Formula; Space group; Functional; Total magnetic moment per atom [μ_B/atom]
RbFeTi₃O₈; Cm; PBE+U; 0.00